Within DFT-r2SCAN, monoclinic Sc<sub>6</sub>P<sub>2</sub>SbAs<sub>3</sub> (space group Cm, No. 8) is found to have a ⟨d⟩ from the Sc site to its 6 NNs of 2.747 Å.

trigonal Cd<sub>3</sub>ZnS<sub>3</sub>Te (space group P3m1, No. 156) (pressurized to 4 GPa) was studied in SG4, where its volume per atom equals 24 Å³/atom.

Within PET-MAD-S 1.6 (machine-learned potential), rhombohedral PtCu<sub>3</sub>Al<sub>3</sub> (space group R3m, No. 160) is found to have a lowest optical phonon frequency at Γ (imaginary shown as negative) of 56.44 cm⁻¹.

tetragonal Cs<sub>2</sub>KHfOF<sub>5</sub> (space group I4mm, No. 107) was studied in mTASK, where its calculated direct gap E<sub>g</sub>,dir equals 7.616 eV.

Within DFT (LDA), monoclinic C<sub>2</sub>H<sub>8</sub>AtN (space group C2/m, No. 12) is found to have a calculated direct gap E<sub>g</sub>,dir of 3.602 eV.

trigonal PtCu<sub>3</sub>Al<sub>6</sub> (space group P3m1, No. 156) ((0001) biaxial strain, ε = +1.2%) was studied in DFT-r2SCAN, where its volume per atom equals 15 Å³/atom.

tetragonal GdPd<sub>2</sub>Si<sub>2</sub> (space group I4/mmm, No. 139) (-3% axial strain in the [001] direction) was studied in DFT-PBEsol, where its net magnetic moment μ equals 1.4 μB/atom.

Within DFT-r2SCAN, trigonal AcAgSeO<sub>6</sub> (space group P312, No. 149) (at the lattice parameters of AcAgTeO<sub>6</sub>) is found to have a reflectivity R(λ = 589 nm) of 21.73 %, a refractive index n (λ = 589 nm) of 1.516, a 589 nm extinction coefficient of 1.190, a refractive index n (λ = 193 nm) of 2.036 and a 193 nm extinction coefficient of 0.272.

cubic Hf<sub>2</sub>CrMn (space group Fm-3m, No. 225) was studied in DFT-PBEsol, where its length of lattice vector a equals 6.336 Å, its ρ equals 12.12 g/cm3, its mean distance to the closest neighbouring atom equals 2.743 Å, its distance from chromium to the closest atom in its first coordination shell equals 2.743 Å and its longest center-to-vertex distance in the Cr coordination polyhedron equals 2.743 Å.

trigonal CrVMoN<sub>3</sub> (space group P3m1, No. 156) was studied in DFT-r2SCAN, where its net magnetic moment μ equals 0.6 μB/atom.

trigonal PdNi<sub>2</sub>InSb (space group P3m1, No. 156) was studied in DFT-PBEsol, where its heat of formation equals -0.3 eV per atom.

monoclinic Ti<sub>3</sub>Si<sub>2</sub>O (space group C2/m, No. 12) was studied in DFT-HSE06, where its volume per atom equals 14 Å³/atom.